DFT results

1. 2H-GaS: HSE06+D3 computed band gap 2.55 eV; vs measured: band gap = 2.53 eV
2. orthorhombic MgScNO (Pbcm), pressurized to 1.5 GPa: HSE06 (remark: doubtful) hole mass (harmonic mean over directions) 0.494 m_e
3. hexagonal Mo4GeC2P (P-6m2): PET-OMat-S (machine-learned potential) formation energy -0.19 eV/atom
4. Sr2HfNbSe6 (P4/mmm): HSE06 (remark: doubtful: it includes the strain energy of another functional's geometry) formation energy -1.38 eV/atom